the 180° domain wall on (010) in polar orthorhombic (Pca21) ZrO2 (with the tetragonal pattern kept and the polar layers in register) was studied in r2SCAN+rVV10, where its d<sub>mean</sub>(Zr) inside a domain equals 2.160 Å, its mean bond length d<sub>av</sub> of Zr in the domain-wall layer equals 2.178 Å and its average bond distance around Zr in the transition state of domain-wall migration equals 2.165 Å.